Computed values

With SevenNet-0 (machine-learned potential), we obtain for Ir2Co3Ni3 (Pmm2, no. 25) (superlattice, 1/1 stacking) an E_form of 0.05 eV per atom.